Simulation summary

[HISS] cubic InPdRhY (110) (F-43m, cubic), film 9.4 angstroms in thickness (remark: doubtful: it includes the strain energy of another functional's geometry): surface energy = 1.08 J/m2
[r2SCAN meta-GGA] CoPt3Cu2 (Pmm2), (110) surface, 6.5 Å film: surface energy = 1.62 J/m2
[OFR2] V3Rh2Pt (P4/mmm), (110) surface, 7.6 Å film (remark: doubtful: it includes the strain energy of another functional's geometry): surface energy = 2.85 J/m2
[HSE06 hybrid DFT] hexagonal BaCdOS (11-20) (P6₃mc, hexagonal), film 8.3 angstroms in thickness: surface energy = 0.52 J/m2
[r2SCAN+D3(BJ)-ATM] monoclinic C₄HfNbTi₂ (010) (Cm, monoclinic), film 6.3 angstroms in thickness: surface energy = 3.85 J/m2
[PET-OMat-S (machine-learned potential)] cubic AlCuPt (110) (F-43m, cubic), film 6.1 angstroms in thickness: surface energy = 1.13 J/m2
[PET-OMAD-S (machine-learned potential)] monoclinic Au₂CuSn₄ (001) (C2/m, monoclinic), film 5.9 angstroms in thickness: surface energy = 0.50 J/m2
[HISS+SOC] Cs2Cd2OSe2 (C2/m), (010) surface, 8.7 Å film (remark: doubtful: it includes the strain energy of another functional's geometry): surface energy = 0.37 J/m2
[SevenNet-0+D3(BJ) (machine-learned potential)] anticotunnite lithium sulfide (010), film 7.5 angstroms in thickness: surface energy = 0.83 J/m2
[PET-MAD-S 1.6 (machine-learned potential)] HgAsP (P3m1), (11-20) surface, 5.2 Å film: surface energy = 0.35 J/m2
[EAM (force field)] hexagonal AgPdZr (10-10) (P6₃/mmc, hexagonal), film 12.3 angstroms in thickness: surface energy = 1.80 J/m2
[r2SCAN+D3(BJ)] orthorhombic Ag₅Sc₆Sn (001) (Immm, orthorhombic), film 7.2 angstroms in thickness: surface energy = 1.54 J/m2
[HSE06 hybrid DFT] tetragonal BeCd₃Te₄ (100) (I-42m, tetragonal), film 6.3 angstroms in thickness: surface energy = 0.69 J/m2
[MACE-MPA-0 (machine-learned potential)] rhombohedral PdPt₂Si₄ (10-11) (R-3m, rhombohedral), film 9.9 angstroms in thickness: surface energy = 0.98 J/m2
[GGA-PBEsol] TaRhP (Pnma), (010) surface, 7.5 Å film: surface energy = 2.46 J/m2
[WC] hexagonal InPt₃ (0001) (P6₃/mmc, hexagonal), film 9.2 angstroms in thickness (remark: doubtful: it includes the strain energy of another functional's geometry): surface energy = 1.62 J/m2
[GGA-PBEsol] cubic OSn₂Ti₆ (111) (Fm-3m, cubic), film 4.8 angstroms in thickness: surface energy = 1.78 J/m2
[r2SCAN+SOC] tetragonal AgCu₂Zn₃ (110) (P4/mmm, tetragonal), film 6.0 angstroms in thickness: surface energy = 1.28 J/m2
[GGA-PBEsol] tetragonal Al₃PdSr (100) (I4mm, tetragonal), film 13.0 angstroms in thickness: surface energy = 1.14 J/m2
[WC] trigonal RhRu₄ (10-10) (P-3m1, trigonal), film 9.3 angstroms in thickness (remark: doubtful: it includes the strain energy of another functional's geometry): surface energy = 3.20 J/m2
[r2SCAN meta-GGA] rhombohedral MoO₂Sc (11-20) (R-3m, rhombohedral), film 4.5 angstroms in thickness (remark: doubtful: a missing or small moment may come from starting with too little spin, or none): surface energy = 0.90 J/m2
[GGA-PBEsol] cotunnite-type MnF2 (Pnma), (010) surface, 10.5 Å film (remark: not the ground state; doubtful: the cells may differ in a second way, such as a distortion that only some of them made, so their differences needn't come from the stated change): surface energy = 0.23 J/m2
[HSE12+SOC] trigonal N₄Nb₃V (11-20) (P3m1, trigonal), film 7.8 angstroms in thickness (remark: doubtful: it includes the strain energy of another functional's geometry): surface energy = 1.26 J/m2
[HSE06 hybrid DFT] trigonal KRhTe₂ (10-10) (P-3m1, trigonal), film 17.7 angstroms in thickness (remark: doubtful: it includes the strain energy of another functional's geometry): surface energy = 0.40 J/m2
[GGA-PBEsol] orthorhombic IrLa₄Ru (100) (Cmmm, orthorhombic), film 18.8 angstroms in thickness: surface energy = 0.77 J/m2
[r2SCAN+rVV10] orthorhombic CoNbP (100) (Pnma, orthorhombic), film 9.1 angstroms in thickness: surface energy = 3.11 J/m2
[r2SCAN meta-GGA] trigonal Cd₂MgSTe₂ (11-20) (P3m1, trigonal), film 6.6 angstroms in thickness: surface energy = 0.33 J/m2
[r2SCAN meta-GGA] tetragonal AsSr₂ (100) (I4/mmm, tetragonal), film 7.1 angstroms in thickness: surface energy = 0.53 J/m2
[HSE06 hybrid DFT] monoclinic AuNb₄ (001) (C2/m, monoclinic), film 5.4 angstroms in thickness (remark: doubtful: it includes the strain energy of another functional's geometry): surface energy = 2.12 J/m2
[HSE06 hybrid DFT] rhombohedral Ag₃Ca₄Rh (10-10) (R-3m, rhombohedral), film 4.4 angstroms in thickness (remark: doubtful: it includes the strain energy of another functional's geometry): surface energy = 0.65 J/m2
[MACE-MPA-0 (machine-learned potential)] tetragonal AlV₈ (110) (I4/mmm, tetragonal), film 18.9 angstroms in thickness: surface energy = 2.63 J/m2
[PET-OMat-S (machine-learned potential)] hexagonal CuGaMn (10-10) (P-62m, hexagonal), film 8.1 angstroms in thickness: surface energy = 1.29 J/m2